First-principles data

r²SCAN + SOC gives conduction electrons in InAsS4 (I-4) a thermoelectric power (TEP) at 900 K with doping of 1e+18 per cubic centimetre of -630 μV K⁻¹, a thermoelectric power (TEP) at 900 K with doping of 1e+19 per cubic centimetre of -433 μV K⁻¹, a thermoelectric power (TEP) at 900 K with doping of 1e+20 per cubic centimetre of -243 μV K⁻¹ and a thermoelectric power (TEP) at 900 K with doping of 1e+21 per cubic centimetre of -104 μV K⁻¹.
HSE06 + SOC predicts that conduction electrons in AgGa5Te8 (C2) has a (PF/τ)_max (300 K, abs(S) ≥ 100 μV/K) of 2.2 ×10¹⁰ W/(m K² s) and a (PF/τ)_max (600 K, abs(S) ≥ 100 μV/K) of 9.6 ×10¹⁰ W/(m K² s).